{"formula": "Al,Ga-codoped polar orthorhombic (Pca2_1) ZrO2 with Al on 3.12% and Ga on 3.12% of the cation sites and compensating vacancies on 1.56% of the O sites", "case": "stress-free, one quasi-random Zr30AlGaO63 cell, single domain, axis 1 the long one and 3 along the polarization as counted from fluorite", "xc": "r²SCAN", "remark": "not checked against measurements; functionals disagree widely", "piezoelectric tensor component e33 [C m⁻²]": -1.18}
{"formula": "AlN (wurtzite)", "case": "(0001) film at -2% biaxial strain, single domain", "xc": "r²SCAN", "remark": "not checked against measurements", "piezoelectric tensor component e33 [C m⁻²]": 1.13, "piezoelectric tensor component e31 [C m⁻²]": -0.70, "piezoelectric tensor component e15 [C m⁻²]": -0.44, "piezoelectric stress constant e31,f of a clamped thin film [C m⁻²]": -0.97}
{"formula": "wurtzite AlN with Sb on 16.7% of the cation sites", "case": "stress-free, one quasi-random Al40Sb8N48 cell, single domain", "xc": "GGA-PBEsol", "remark": "not checked against measurements; the gap is narrow, which makes responses unsure", "piezoelectric tensor component e33 [C m⁻²]": 0.97, "piezoelectric tensor component e31 [C m⁻²]": -0.23, "piezoelectric tensor component e15 [C m⁻²]": -0.20, "piezoelectric stress constant e31,f of a clamped thin film [C m⁻²]": -0.53}
{"formula": "noncentrosymmetric orthorhombic Pca2₁ polymorph of Hf0.5Zr0.5O2", "case": "(111) film at -3% biaxial strain, one quasi-random Hf16Zr16O64 cell, single domain, axis 1 the long one and 3 along the polarization as counted from fluorite", "xc": "DFT-LDA", "remark": "not checked against measurements", "piezoelectric tensor component e33 [C m⁻²]": -2.56, "piezoelectric tensor component e31 [C m⁻²]": -0.93, "piezoelectric tensor component e32 [C m⁻²]": -1.84, "piezoelectric tensor component e15 [C m⁻²]": -0.09, "piezoelectric tensor component e24 [C m⁻²]": 0.82}
{"formula": "wurtzite AlN containing 25 at.% scandium relative to total cations", "case": "stress-free, one quasi-random Al36Sc12N48 cell, single domain", "xc": "GGA-PBEsol", "piezoelectric tensor component e33 [C m⁻²]": 2.36, "piezoelectric tensor component e31 [C m⁻²]": -0.75, "piezoelectric tensor component e15 [C m⁻²]": -0.28, "piezoelectric stress constant e31,f of a clamped thin film [C m⁻²]": -2.10}
{"formula": "wurtzite-structure GaN containing 16.7 at.% zinc and 16.7 at.% zirconium relative to total cations", "case": "(0001) film at 0% biaxial strain, one quasi-random Ga32Zn8Zr8N48 cell, single domain", "xc": "r²SCAN+rVV10", "remark": "not checked against measurements", "piezoelectric tensor component e33 [C m⁻²]": 1.78, "piezoelectric tensor component e31 [C m⁻²]": -0.53, "piezoelectric tensor component e15 [C m⁻²]": -0.29, "piezoelectric stress constant e31,f of a clamped thin film [C m⁻²]": -1.30}
{"formula": "Pca2₁ ZrO2 with 12.5% Ta on cation sites and 6.25% N on anion sites", "case": "stress-free, one quasi-random Zr28Ta4O60N4 cell, single domain, axis 1 the long one and 3 along the polarization as counted from fluorite", "xc": "r²SCAN", "remark": "not checked against measurements", "piezoelectric tensor component e33 [C m⁻²]": -1.37, "piezoelectric tensor component e31 [C m⁻²]": -2.42, "piezoelectric tensor component e32 [C m⁻²]": -2.01, "piezoelectric tensor component e15 [C m⁻²]": -0.42, "piezoelectric tensor component e24 [C m⁻²]": 0.82}
{"formula": "wurtzite AlN containing 33.3 at.% yttrium relative to total cations", "case": "(0001) film at +1% biaxial strain, one quasi-random Al32Y16N48 cell, single domain", "xc": "r²SCAN", "remark": "not checked against measurements", "piezoelectric tensor component e33 [C m⁻²]": 2.19, "piezoelectric tensor component e31 [C m⁻²]": -0.73, "piezoelectric tensor component e15 [C m⁻²]": -0.33, "piezoelectric stress constant e31,f of a clamped thin film [C m⁻²]": -1.89}
{"formula": "polar orthorhombic (Pca21) Hf0.5Zr0.5O2 with Ca on 3.12% of the cation sites and compensating vacancies on 1.56% of the O sites", "case": "(111) film at +1% biaxial strain, one quasi-random Zr16Hf15CaO63 cell, single domain, axis 1 the long one and 3 along the polarization as counted from fluorite", "xc": "DFT-LDA", "remark": "not checked against measurements", "piezoelectric tensor component e33 [C m⁻²]": -1.31, "piezoelectric tensor component e31 [C m⁻²]": -0.97, "piezoelectric tensor component e32 [C m⁻²]": -1.47, "piezoelectric tensor component e15 [C m⁻²]": -0.14, "piezoelectric tensor component e24 [C m⁻²]": 0.75}
{"formula": "polar orthorhombic (Pca21) ZrO2 with Ba on 3.12% of the cation sites and compensating vacancies on 1.56% of the O sites", "case": "(111) film at 0% biaxial strain, one quasi-random Zr31BaO63 cell, single domain, axis 1 the long one and 3 along the polarization as counted from fluorite", "xc": "r²SCAN", "remark": "not checked against measurements", "piezoelectric tensor component e33 [C m⁻²]": -1.44, "piezoelectric tensor component e31 [C m⁻²]": -1.90, "piezoelectric tensor component e32 [C m⁻²]": -2.04, "piezoelectric tensor component e15 [C m⁻²]": -0.32, "piezoelectric tensor component e24 [C m⁻²]": 0.64}
{"formula": "polar orthorhombic (Pca21) ZrO2 with La on 6.25% of the cation sites and compensating vacancies on 1.56% of the O sites", "case": "(001) film at +3% biaxial strain, one quasi-random Zr30La2O63 cell, single domain, axis 1 the long one and 3 along the polarization as counted from fluorite", "xc": "DFT-LDA", "remark": "not checked against measurements", "piezoelectric tensor component e33 [C m⁻²]": -2.54, "piezoelectric tensor component e31 [C m⁻²]": -3.01, "piezoelectric tensor component e32 [C m⁻²]": -2.26, "piezoelectric tensor component e15 [C m⁻²]": -0.65, "piezoelectric tensor component e24 [C m⁻²]": 0.44}
{"formula": "wurtzite-structure GaN containing 4.17 at.% zinc and 4.17 at.% titanium relative to total cations", "case": "stress-free, one quasi-random Ga44Zn2Ti2N48 cell, single domain", "xc": "r²SCAN+rVV10", "remark": "not checked against measurements", "piezoelectric tensor component e33 [C m⁻²]": 0.81, "piezoelectric tensor component e31 [C m⁻²]": -0.42, "piezoelectric tensor component e15 [C m⁻²]": -0.28, "piezoelectric stress constant e31,f of a clamped thin film [C m⁻²]": -0.64}
{"formula": "wurtzite Al0.67Sc0.33N with substitutional Be on 18.8% of cations, charge-compensated by N vacancies on 6.25% of the N sublattice", "case": "stress-free, one quasi-random Al23Sc16Be9N45 cell, single domain", "xc": "GGA-PBEsol", "remark": "not checked against measurements", "piezoelectric tensor component e33 [C m⁻²]": 2.92, "piezoelectric tensor component e31 [C m⁻²]": -0.62, "piezoelectric tensor component e15 [C m⁻²]": -0.08, "piezoelectric stress constant e31,f of a clamped thin film [C m⁻²]": -2.86}
{"formula": "noncentrosymmetric orthorhombic Pca2₁ polymorph of ZrO2", "case": "(011) film at -3% biaxial strain, single domain, axis 1 the long one and 3 along the polarization as counted from fluorite", "xc": "r²SCAN", "remark": "not checked against measurements", "piezoelectric tensor component e33 [C m⁻²]": -1.83, "piezoelectric tensor component e31 [C m⁻²]": -0.87, "piezoelectric tensor component e32 [C m⁻²]": -1.66, "piezoelectric tensor component e15 [C m⁻²]": 0.01, "piezoelectric tensor component e24 [C m⁻²]": 1.02}
{"formula": "wurtzite GaN containing 33.3 at.% erbium relative to total cations", "case": "stress-free, one quasi-random Ga32Er16N48 cell, single domain", "xc": "DFT-LDA", "remark": "not checked against measurements", "piezoelectric tensor component e33 [C m⁻²]": 1.87, "piezoelectric tensor component e31 [C m⁻²]": -0.64, "piezoelectric tensor component e15 [C m⁻²]": -0.33, "piezoelectric stress constant e31,f of a clamped thin film [C m⁻²]": -1.70}
{"formula": "ZrO2 (Pca2₁) doped with Si at 6.25% of the cation sublattice", "case": "(111) film at +1% biaxial strain, one quasi-random Zr30Si2O64 cell, single domain, axis 1 the long one and 3 along the polarization as counted from fluorite", "xc": "GGA-PBEsol", "remark": "not checked against measurements", "piezoelectric tensor component e33 [C m⁻²]": -1.23, "piezoelectric tensor component e31 [C m⁻²]": -1.30, "piezoelectric tensor component e32 [C m⁻²]": -1.41, "piezoelectric tensor component e15 [C m⁻²]": -0.10, "piezoelectric tensor component e24 [C m⁻²]": 0.89}
{"formula": "wurtzite-structure Al0.67Sc0.33N containing 8.33 at.% zinc and 8.33 at.% silicon relative to total cations", "case": "stress-free, one quasi-random Al24Sc16Si4Zn4N48 cell, single domain", "xc": "DFT-LDA", "remark": "not checked against measurements", "piezoelectric tensor component e33 [C m⁻²]": 2.91, "piezoelectric tensor component e31 [C m⁻²]": -0.79, "piezoelectric tensor component e15 [C m⁻²]": -0.29, "piezoelectric stress constant e31,f of a clamped thin film [C m⁻²]": -2.98}
{"formula": "polar orthorhombic (Pca21) Hf0.5Zr0.5O2 with La on 12.5% of the cation sites and compensating vacancies on 3.12% of the O sites", "case": "(001) film at +2% biaxial strain, one quasi-random Hf14Zr14La4O62 cell, single domain, axis 1 the long one and 3 along the polarization as counted from fluorite", "xc": "r²SCAN+rVV10", "remark": "not checked against measurements; the polar phase is strongly distorted", "piezoelectric tensor component e33 [C m⁻²]": -1.22, "piezoelectric tensor component e31 [C m⁻²]": -1.89, "piezoelectric tensor component e32 [C m⁻²]": -1.70, "piezoelectric tensor component e15 [C m⁻²]": -0.21, "piezoelectric tensor component e24 [C m⁻²]": 0.47}
{"formula": "wurtzite Al0.75Sc0.25N containing 8.33 at.% boron relative to total cations", "case": "(0001) film at +3% biaxial strain, one quasi-random Al32Sc12B4N48 cell, single domain", "xc": "r²SCAN", "remark": "not checked against measurements", "piezoelectric tensor component e33 [C m⁻²]": 3.06, "piezoelectric tensor component e31 [C m⁻²]": -0.45, "piezoelectric tensor component e15 [C m⁻²]": -0.04, "piezoelectric stress constant e31,f of a clamped thin film [C m⁻²]": -2.37}
{"formula": "polar orthorhombic (Pca21) Hf0.5Zr0.5O2 with Sr on 3.12% of the cation sites and compensating vacancies on 1.56% of the O sites", "case": "(001) film at -3% biaxial strain, one quasi-random Zr16Hf15SrO63 cell, single domain, axis 1 the long one and 3 along the polarization as counted from fluorite", "xc": "r²SCAN", "remark": "not checked against measurements; functionals disagree widely", "piezoelectric tensor component e33 [C m⁻²]": -0.43}
{"formula": "wurtzite-structure AlN containing 12.5 at.% zinc and 12.5 at.% tin relative to total cations", "case": "stress-free, one quasi-random Al36Zn6Sn6N48 cell, single domain", "xc": "r²SCAN+rVV10", "remark": "not checked against measurements", "piezoelectric tensor component e33 [C m⁻²]": 1.46, "piezoelectric tensor component e31 [C m⁻²]": -0.62, "piezoelectric tensor component e15 [C m⁻²]": -0.37, "piezoelectric stress constant e31,f of a clamped thin film [C m⁻²]": -1.07}
{"formula": "polar orthorhombic (Pca21) Hf0.5Zr0.5O2 with Ca on 6.25% of the cation sites and compensating vacancies on 3.12% of the O sites", "case": "(111) film at +2% biaxial strain, one quasi-random Hf15Zr15Ca2O62 cell, single domain, axis 1 the long one and 3 along the polarization as counted from fluorite", "xc": "r²SCAN+rVV10", "remark": "not checked against measurements", "piezoelectric tensor component e33 [C m⁻²]": -0.85, "piezoelectric tensor component e31 [C m⁻²]": -1.25, "piezoelectric tensor component e32 [C m⁻²]": -1.66, "piezoelectric tensor component e15 [C m⁻²]": -0.10, "piezoelectric tensor component e24 [C m⁻²]": 0.77}
{"formula": "wurtzite-structure GaN containing 8.33 at.% lithium and 16.7 at.% silicon relative to total cations", "case": "stress-free, one quasi-random Ga36Si8Li4N48 cell, single domain", "xc": "r²SCAN+rVV10", "remark": "not checked against measurements", "piezoelectric tensor component e33 [C m⁻²]": 0.80, "piezoelectric tensor component e31 [C m⁻²]": -0.38, "piezoelectric tensor component e15 [C m⁻²]": -0.28, "piezoelectric stress constant e31,f of a clamped thin film [C m⁻²]": -0.57}
{"formula": "wurtzite Al0.67Sc0.33N containing 8.33 at.% gallium relative to total cations", "case": "(0001) film at +3% biaxial strain, one quasi-random Al28Sc16Ga4N48 cell, single domain", "xc": "r²SCAN+rVV10", "remark": "not checked against measurements", "piezoelectric tensor component e33 [C m⁻²]": 3.62, "piezoelectric tensor component e31 [C m⁻²]": -0.68, "piezoelectric tensor component e15 [C m⁻²]": -0.07, "piezoelectric stress constant e31,f of a clamped thin film [C m⁻²]": -3.85}
{"formula": "wurtzite AlN containing 16.7 at.% chromium relative to total cations", "case": "stress-free, one quasi-random Al40Cr8N48 cell, single domain", "xc": "r²SCAN+rVV10", "remark": "not checked against measurements; the gap is narrow, which makes responses unsure", "piezoelectric tensor component e33 [C m⁻²]": 1.65, "piezoelectric tensor component e31 [C m⁻²]": -0.50, "piezoelectric tensor component e15 [C m⁻²]": -0.16, "piezoelectric stress constant e31,f of a clamped thin film [C m⁻²]": -1.28}
{"formula": "HfO2 (Pca2₁) doped with Ti at 6.25% of the cation sublattice", "case": "(001) film at 0% biaxial strain, one quasi-random Hf30Ti2O64 cell, single domain, axis 1 the long one and 3 along the polarization as counted from fluorite", "xc": "DFT-LDA", "remark": "not checked against measurements", "piezoelectric tensor component e33 [C m⁻²]": -1.52, "piezoelectric tensor component e31 [C m⁻²]": -1.58, "piezoelectric tensor component e32 [C m⁻²]": -1.52, "piezoelectric tensor component e15 [C m⁻²]": -0.26, "piezoelectric tensor component e24 [C m⁻²]": 0.76}
{"formula": "cation-deficient wurtzite Zn0.67Mg0.33O with 2.08% of cation sites vacant to compensate Al on 4.17% of cation sites", "case": "stress-free, one quasi-random Zn29Mg16Al2O48 cell, single domain", "xc": "HSE", "remark": "not checked against measurements", "piezoelectric tensor component e33 [C m⁻²]": 1.33, "piezoelectric tensor component e31 [C m⁻²]": -0.59, "piezoelectric tensor component e15 [C m⁻²]": -0.41, "piezoelectric stress constant e31,f of a clamped thin film [C m⁻²]": -1.26}
{"formula": "wurtzite Al0.75Sc0.25N containing 16.7 at.% yttrium relative to total cations", "case": "(0001) film at -2% biaxial strain, one quasi-random Al28Sc12Y8N48 cell, single domain", "xc": "r²SCAN", "remark": "not checked against measurements", "piezoelectric tensor component e33 [C m⁻²]": 1.91, "piezoelectric tensor component e31 [C m⁻²]": -0.77, "piezoelectric tensor component e15 [C m⁻²]": -0.46, "piezoelectric stress constant e31,f of a clamped thin film [C m⁻²]": -1.85}
{"formula": "GaN (wurtzite)", "case": "(0001) film at -2% biaxial strain, single domain", "xc": "r²SCAN+rVV10", "remark": "not checked against measurements", "piezoelectric tensor component e33 [C m⁻²]": 0.59, "piezoelectric tensor component e31 [C m⁻²]": -0.64, "piezoelectric tensor component e15 [C m⁻²]": -0.42, "piezoelectric stress constant e31,f of a clamped thin film [C m⁻²]": -0.78}
{"formula": "polar orthorhombic (Pca21) HfO2 with W on 6.25% of the cation sites and compensating vacancies on 3.12% of the cation sites", "case": "stress-free, one quasi-random Hf29W2O64 cell, single domain, axis 1 the long one and 3 along the polarization as counted from fluorite", "xc": "DFT-LDA", "remark": "not checked against measurements", "piezoelectric tensor component e33 [C m⁻²]": -1.41, "piezoelectric tensor component e31 [C m⁻²]": -1.46, "piezoelectric tensor component e32 [C m⁻²]": -1.26, "piezoelectric tensor component e15 [C m⁻²]": -0.17, "piezoelectric tensor component e24 [C m⁻²]": 0.61}
{"formula": "polar orthorhombic (Pca21) Hf0.5Zr0.5O2 with Lu on 6.25% of the cation sites and compensating vacancies on 1.56% of the O sites", "case": "(001) film at 0% biaxial strain, one quasi-random Hf15Zr15Lu2O63 cell, single domain, axis 1 the long one and 3 along the polarization as counted from fluorite", "xc": "GGA-PBEsol", "remark": "not checked against measurements", "piezoelectric tensor component e33 [C m⁻²]": -1.26, "piezoelectric tensor component e31 [C m⁻²]": -1.22, "piezoelectric tensor component e32 [C m⁻²]": -1.42, "piezoelectric tensor component e15 [C m⁻²]": -0.18, "piezoelectric tensor component e24 [C m⁻²]": 0.70}
{"formula": "polar orthorhombic (Pca21) Hf0.5Zr0.5O2 with Sc on 6.25% of the cation sites and compensating vacancies on 1.56% of the O sites", "case": "(001) film at -2% biaxial strain, one quasi-random Hf15Zr15Sc2O63 cell, single domain, axis 1 the long one and 3 along the polarization as counted from fluorite", "xc": "GGA-PBEsol", "remark": "not checked against measurements; functionals disagree widely", "piezoelectric tensor component e33 [C m⁻²]": -0.64}